Computed values

DFT-PBEsol run on AlB2-type HfB2 in P6/mmm, +1.6% uniaxial strain along [0001] (remark: without LO-TO splitting) finished: highest phonon wavenumber at q = 0 (without LO–TO splitting) = 838 cm⁻¹
DFT-PBE run on monoclinic O₃SiZn in C2/m, +3% axial strain in the [010] direction finished: theoretical smallest valence-to-conduction band gap at the same k-point = 2.688 eV
PBEsol+D3(BJ) run on ordered Cd₀.₅Zn₀.₅F₂, freestanding sheet finished: IP = 8.86 eV
revPBE run on rock-salt CGe in Fm-3m (remark: doubtful: it includes the strain energy of another functional's geometry) finished: energy difference ΔE with respect to the Cm phase = 500.7 meV/atom